r2SCAN ΔSCF gives an O atom (of a hydroxyl; neighbours Zn at 1.94 Å (which has 4 O), Zn at 2.14 Å (5 O), In at 2.45 Å (4 O); H at 0.977 Å; 0.98 Å from the defect) at interstitial H (charge -1; as a hydroxyl; nearest metals Zn at 2.4 Å, Zn at 2.9 Å, In at 2.9 Å, Zn at 2.9 Å and In at 3.0 Å) in amorphous In-Zn oxide (In:Zn = 1:3) (remark: a learned potential made the glass; it may ionize in a larger cell; metals trap two of the electrons, and in HSE06 such forms are almost never as stable as charge +1; includes a lasting rearrangement of the glass; without the cell's charged background, about 0.2 eV higher per unit of positive charge) an O 1s chemical shift in binding energy, referenced to the average of all O sites in the defect-free film of 1.23 eV.
LAK ΔSCF on r2SCAN geometries gives an O atom (neighbours Ga at 1.81 Å (which has 4 O), Ga at 1.81 Å (4 O); 2.63 Å from the defect) at an O vacancy with one H 3.4 Å away (charge +1; as H on metal; the missing O was bonded to 2 Ga and 1 Zn; the metals nearest to the vacant site are Ga at 1.7 Å, Ga at 2.0 Å, Zn at 2.1 Å, Ga at 3.3 Å and Zn at 3.4 Å) in amorphous Ga-Zn oxide (Ga:Zn = 2:1) (remark: not checked against measurements; a learned potential made the glass; without the cell's charged background, about 0.2 eV higher per unit of positive charge) an O 1s chemical shift in binding energy, referenced to the average of all O sites in the defect-free film of -0.71 eV.
HSE06 ΔSCF on r2SCAN geometries gives an O atom (neighbours Ga at 1.82 Å (which has 4 O), Zn at 2.07 Å (4 O), Zn at 2.15 Å (5 O), In at 2.22 Å (5 O); 3.13 Å from the defect) at an O vacancy holding one H (charge -1; as H on metal; the missing O was bonded to 2 Ga and 2 Zn; nearest metals Ga at 1.8 Å, Zn at 2.2 Å, Ga at 2.4 Å, Zn at 3.3 Å and Ga at 3.6 Å) in amorphous In-Ga-Zn-O (In:Ga:Zn = 1:3:2) (remark: not checked against measurements; a learned potential made the glass; metals trap two of the electrons, and in HSE06 such forms are almost never as stable as charge +1; without the cell's charged background, about 0.2 eV higher per unit of positive charge) an O 1s chemical shift in binding energy, referenced to the average of all O sites in the defect-free film of -0.95 eV.
r2SCAN ΔSCF on r2SCAN+rVV10 geometries gives an O atom (in C2H7O3Si; bonded to H and O; accepting an H bond from O, donating an H bond to O) of the adsorbed product of the step O-SiHMe2* + O3 → O-SiMe2(OOOH)* (earlier: SiH2Me2 binds at O-H and loses H as H2) on SiO2(101) (α-cristobalite, single SiOH: 4.9 nm⁻²) (0.61 nm⁻² coverage) (remark: not checked against measurements; the product may have lower forms; less sure, as electrons probably drifted into a level that the hole pulls down) an O 1s core-level shift with respect to O bound to another O in gaseous O3 of -2.40 eV and a final-state part of ΔBE(O 1s) vs. O bonded to O in O3(g) of -1.30 eV.